First-principles data

Cu₂MnS₄Si (space group I-42m), for T = 600 K | r²SCAN | κL ∥ a (within one 100 nm grain): 1.6 W/m·K | lattice thermal conductivity along the b axis within a single 100 nm grain: 1.6 W/m·K | grain-interior phonon thermal conductivity parallel to c at 100 nm grain size: 1.4 W/m·K